With RPBE on r2SCAN geometries, we obtain for Be on Mo's site at the top of the slip by 1/2[1-11] on (110) in Mo (Im-3m) (remark: not checked against measurements) a segregation energy at the site closest to the fault plane (negative = bound) of -0.501 eV. Calculations on strontium-doped wurtzite ZnO (25% of cation sites) (0 GPa, Zn₃₆Sr₁₂O₄₈ quasirandom supercell, single configuration) with r2SCAN+rVV10 (remark: not checked against measurements) yield a lattice constant a of 3.394 angstrom and a c lattice parameter of 5.352 angstrom. With DFT-PBEsol, we obtain for the band of the O-C stretch of C bonded to Mo and O (the higher in wavenumber of 2 such; one mode per cell) at the reacting site after the step Mo(CO)6 → Mo(CO)5* + CO on hydroxylated m-HfO₂(1̄11) surface (OH coverage: 2.3 nm⁻² terminal, 2.3 nm⁻² bridging) (A_cell = 1.3 nm²) (remark: not checked against measurements; the product may have lower forms; rough, from few k-points) an in-plane infrared intensity Ix + Iy per cell of 1700 km/mol. With r2SCAN on HSE06 geometries, we obtain for F_C in diamond (carbon) (charge -1, spin 1, about C3v symmetry, nucleus: C with 4 C at 1.53 to 1.55 Å, 2.34 Å from the atom with the most spin, mean of 6 alike) (remark: in a test radical the isotropic part was over 25% off the all-electron value) a ¹³C isotropic hyperfine parameter a_iso of 15.2 MHz and an axial component b of the carbon-13 hyperfine tensor (A∥ = a + 2b) of 1.60 MHz. Calculations on an O atom (bonded to 3 Ru of the surface) of adsorbed atomic O on Ru(0001) (clean surface) (areal coverage of 0.99 per square nanometer) with PBEsol ΔSCF on r2SCAN+rVV10 geometries (remark: not checked against measurements) yield an oxygen 1s core-electron binding energy shift (ΔCEBE) from O bonded to 2 H in gaseous H₂O, after addition of the work function of the surface without adsorbate of -4.08 eV. Calculations on the gas-phase dissociative ionization e⁻ + Sb(OMe)3 → Sb(OMe)2 + OCH3⁺ (rearranged) + 2 e⁻ with PBE0-D3(BJ)//ωB97X-D3(BJ) (remark: not checked against measurements) yield a minimum energy thermochemically required for the reaction at 0 K of 10.41 eV. With HSE06-D3(BJ)//r2SCAN+rVV10 with a CCSD(T) cluster correction, we obtain for the etch step H(g) → H (on the site's own Si), with the surface's Si-Si (the named bond) parted, which frees SiH2(OH)2 (the first reaction of H• near the Si-Si back bond of (*Si)SiH(OH)2) on Si(111) with one H bonded to every outermost Si atom (A = 1.15 nm² per surface cell) (remark: not checked against measurements) a pre-reaction adsorption energy, negative for a bound state of 0.10 eV. Calculations on Na₂In (#20) (b > c > a) with DFT-r2SCAN yield an a of 8.793 angstrom, a unit-cell edge length b of 13.729 angstrom and a unit-cell parameter c of 11.633 angstrom.